Calculated properties

With MS2, we obtain for AuIn2 in Fm-3m an elastic tensor component C33 of 104 GPa, an elastic tensor component C44 of 27.4 GPa and an elastic tensor component C66 of 27.4 GPa. Calculations on holes in Sb₈Te₉ in R-3m with HSE06 with spin–orbit coupling yield a thermopower S with 1e+18 carriers/cm³ at 600 K of 7 uV/K. Calculations on ZnCu₂SiSe₂S₂ in Fmm2 with DFT (r2SCAN) yield a r.m.s. amplitude of vibration of silicon parallel to the a axis at 298 K of 0.085 Å, an rms vibrational amplitude of Si in the b direction at 298 K of 0.084 Å, a r.m.s. amplitude of thermal vibration of Si along the c-axis at T = 298 K of 0.083 Å, a r.m.s. amplitude of vibration of selenium parallel to the a axis at 298 K of 0.097 Å, an rms vibrational amplitude of Se in the b direction at 298 K of 0.087 Å and a r.m.s. amplitude of thermal vibration of Se along the c-axis at T = 298 K of 0.088 Å. With r2SCAN+rVV10 shifted to the HSE06 gap, we obtain for C₁₃H₈Br₃NO in P-1 an Abbe value of 6.1.